Simulation summary

[PET-OMAD-S (machine-learned potential)] ScAl3B8 (space group No. 191): bulk modulus B_0 = 181 GPa
[PBEsol] chalcopyrite AgAlSe2: bulk modulus B_0 = 62 GPa